Simulation summary

When the reaction Ru(PhEt)(Et-chd) → Ru(PhEt)* + Et-chd* (Ru(PhEt)(Et-chd) = (1-ethyl-1,4-cyclohexadiene)(ethylbenzene)ruthenium) on clean TiN (100) facet (slab cell with a surface area of 1.16 nm²) is calculated with r2SCAN+rVV10 (remark: this method missed its lab check on barriers; a lower path may exist; crowded by its periodic images; other bonds change too; the saddle may be that of another motion), the saddle-point energy relative to the isolated reactants is 0.11 eV.

When the reaction [CH2O3S]H* + RuO4 → [CH2O3S]ORuO2(OH)* at a full inhibitor layer of methanesulfonic acid (bound by MeSO3H + OH* → CH3SO3* + H2O; 0.7 per nm²) on methylated amorphous SiO2 (a model of SiOCH), with 2.8 Si-CH3 and 1.4 OH per nm² (1.45 nm² cell) is calculated with HSE06-D3(BJ)//r2SCAN+rVV10 (remark: not checked against measurements; an unconfirmed saddle; one patch of a glass that a learned potential made; the slab may have a lower form), the saddle-point energy relative to the isolated reactants is 1.03 eV and the activation barrier from the adsorbed state is 1.66 eV.

We ran r2SCAN+rVV10 on the reaction HfCpCl3 → C5H4Cl3Hf* + H* (by C-H scission; HfCpCl3 = trichloro(cyclopentadienyl)hafnium) at a full inhibitor layer of bis(dimethylamino)dimethylsilane (bound by SiMe2(NMe2)2 → SiC4H12N* + C2H6N*; 1.3 per nm²) on pristine W(110) (slab cell with a surface area of 1.48 nm²) (remark: not checked against measurements; the inhibitors move aside, over an unknown barrier) and found that its saddle-point energy relative to the isolated reactants is 0.80 eV, its activation barrier from the adsorbed state is 1.37 eV, its change in transition-state energy on inhibition, inhibited minus uninhibited, most favourable site on each surface is 3.70 eV and its reaction energy from the separated reactants to the adsorbed products is -0.11 eV.

When the reaction [C5H9O2]* + Hf(NMe2)4 → NMe2* + [C5H9O2]Hf(NMe2)3* (Hf(NMe2)4 = tetrakis(dimethylamido)hafnium) at a full inhibitor layer of pivalic acid (bound by tBuCOOH + OH* → C5H9O2* + H2O; 3.3 per nm²), less one molecule per cell, on amorphous HfO₂ with 6.7 OH/nm² (slab cell with a surface area of 1.19 nm²) is calculated with rev-vdW-DF2//r2SCAN+rVV10 (remark: not checked against measurements; from a constrained structure, not a true saddle; one patch of a glass that a learned potential made), the saddle-point energy relative to the isolated reactants is 0.00 eV and the activation barrier from the adsorbed state is 0.83 eV.

We ran rev-vdW-DF2//r2SCAN+rVV10 on the reaction RuO4 → RuO3* + O* at a full inhibitor layer of CF3COOH (bound by CF3COOH → C2O2F3* + ½ H2; 6.3 per nm²) on pristine Ru(0001) (slab cell with a surface area of 1.57 nm²) (remark: not checked against measurements; the inhibitors move aside, over an unknown barrier; the top may be a constrained point on the way into the layer) and found that its saddle-point energy relative to the isolated reactants is 2.94 eV and its change in transition-state energy on inhibition, inhibited minus uninhibited, most favourable site on each surface is 7.48 eV.

When the reaction Mo(CO)6 → Mo(CO)5* + CO at a full inhibitor layer of HCOOH (bound by HCOOH + NH2* → CHO2* + NH3; 4.3 per nm²) on amorphous Si3N4 with 4.3 NH2 and 4.3 NH per nm² (1.16 nm² cell) is calculated with HSE06-D3(BJ)//r2SCAN+rVV10 (remark: not checked against measurements; an unconfirmed saddle; its edge-sharing tetrahedra may be unusually reactive; one patch of a glass that a learned potential made; the slab has a lower form), the saddle-point energy relative to the isolated reactants is 0.70 eV, the activation barrier from the adsorbed state is 1.34 eV and the change in transition-state energy on inhibition, inhibited minus uninhibited, most favourable site on each surface is 0.22 eV.

When the reaction [C6H8]H* + RuO4 → [C6H8]ORuO2(OH)* at a full inhibitor layer of 1-hexyne (bound by BuCCH → C6H9* + ½ H2; 6.1 per nm²) on pristine Cu(111) (slab cell with a surface area of 1.48 nm²) is calculated with r2SCAN+rVV10 (remark: not checked against measurements; an unconfirmed saddle), the saddle-point energy relative to the isolated reactants is 0.23 eV.

We ran rev-vdW-DF2//r2SCAN+rVV10 on the reaction [C5H13O2Si]* + Mo(CO)6 → [C5H13O2Si]Mo(CO)5* + CO at a full inhibitor layer of trimethoxy(propyl)silane (bound by Si(nPr)(OMe)3 → SiC5H13O2* + CH2O* + ½ H2; 2.0 per nm²) on pristine Mo(110) (slab cell with a surface area of 1.54 nm²) (remark: not checked against measurements; the top may be a constrained point on the way into the layer) and found that its saddle-point energy relative to the isolated reactants is 0.53 eV.

We ran optB88-vdW//r2SCAN+rVV10 on the reaction Si-H* + Ru(cymene)(chd) → Si-Ru(chd)(cymene·H)* (Ru(cymene)(chd) = (1,3-cyclohexadiene)(p-cymene)ruthenium) on Si(100)-(2×1) with H-Si-Si-H surface dimers (one H per dimer atom) (slab cell with a surface area of 1.18 nm²) (remark: r2SCAN+rVV10 missed its lab check on barriers; a higher saddle may lie on the way; a lower path may exist) and found that its saddle-point energy relative to the isolated reactants is 0.17 eV.

When the reaction Si-O + H2 → Si-H + H-O of one molecule with one Si-O bond in organosilicate glass (SiCOH) with one methyl group to each Si (modelled as Si22C22O33H66) (at one 1.64 Å bond picked for a low transition state, with the attacked Si bonded to 2 O and 2 C, and the leaving O to 2 Si at an angle of 137° to the bond) is calculated with PBE0-D3(BJ) on r2SCAN+rVV10 geometries (remark: barely checked against measurements; the glass is a bond-switching model; probably about 0.2 eV too low, to judge by coupled cluster on molecules), the energy of the activated complex relative to the free gas and the bare glass is 2.42 eV and the transition-state energy above the molecule's lowest state beside the bond is 2.45 eV.

We ran ωB97M-V//r2SCAN+rVV10 on the reaction O-H* + HfCl4 → O-HfCl3* + HCl at a full inhibitor layer of butylphosphonic acid (bound by BuPO3H2 + OH* → PC4H10O3* + H2O; 4.5 per nm²) on hydroxylated monoclinic ZrO2(-111), with 4.5 bridging OH per nm² (1.33 nm² cell) (remark: not checked against measurements; from a constrained structure, not a true saddle; the reference layer relaxed to a lower form) and found that its saddle-point energy relative to the isolated reactants is 3.22 eV, its activation barrier from the adsorbed state is 4.81 eV and its change in transition-state energy on inhibition, inhibited minus uninhibited, most favourable site on each surface is 5.63 eV.

When the reaction Si-CH3 + H2O → Si-OH + CH4 of one molecule with one Si-CH3 bond in porous carbon-doped oxide (SiCOH) with a methyl-to-silicon ratio of 2:3 (Si₂₇C₁₈O₄₅H₅₄ supercell) (scissile bond of 1.84 Å chosen to give a low-energy transition structure, attacked Si center bearing 3 O and 1 C, departing C bearing 3 H and 1 Si, angled 110°, 111° and 111° from that bond) is calculated with rev-vdW-DF2 on r2SCAN+rVV10 geometries (remark: barely checked against measurements; the glass is a bond-switching model; probably about 0.2 eV too low, to judge by coupled cluster on molecules; includes a lasting rearrangement of the glass), the energy of the activated complex relative to the free gas and the bare glass is 1.56 eV.

When the reaction Mo(CO)6 → Mo(CO)5* + CO at a full inhibitor layer of benzotriazole (bound by benzotriazole + OH* → C6H4N3* + H2O; 3.6 per nm²) on amorphous Al₂O₃ with 7.2 OH/nm² (slab cell with a surface area of 1.11 nm²) is calculated with rev-vdW-DF2//r2SCAN+rVV10 (remark: not checked against measurements; from a constrained structure, not a true saddle; one patch of a glass that a learned potential made; the slab has a lower form), the saddle-point energy relative to the isolated reactants is 5.55 eV and the activation barrier from the adsorbed state is 6.03 eV.

When the reaction Ru(tmm)(CO)3 → Ru(tmm)(CO)2* + CO* (Ru(tmm)(CO)3 = tricarbonyl(trimethylenemethane)ruthenium) at a full inhibitor layer of trimethoxy(propyl)silane (bound by Si(nPr)(OMe)3 → SiC6H15O3* + ½ H2; 1.8 per nm²), less one molecule per cell, on pristine Pt(111) (slab cell with a surface area of 1.67 nm²) is calculated with optB88-vdW//r2SCAN+rVV10 (remark: not checked against measurements), the saddle-point energy relative to the isolated reactants is -2.97 eV, the activation barrier from the adsorbed state is 0.32 eV, the change in transition-state energy on inhibition, inhibited minus uninhibited, most favourable site on each surface is 0.06 eV and the reaction energy from the separated reactants to the adsorbed products is -3.19 eV.

When the reaction MoCl5 → MoCl4* + Cl* (with one of the surface's O pulled off it and onto the Mo) on amorphous TiO₂ with 4.1 OH/nm² (slab cell with a surface area of 1.46 nm²) is calculated with optB88-vdW//r2SCAN+rVV10 (remark: r2SCAN+rVV10 missed its lab check on barriers; a higher saddle may lie on the way; one patch of a glass that a learned potential made; other bonds change too), the saddle-point energy relative to the isolated reactants is -1.30 eV.